Crystal	Symmetry	Functional	Compression modulus [GPa]
triclinic C10H8BCl2N2	P-1	r²SCAN+D3(BJ)	12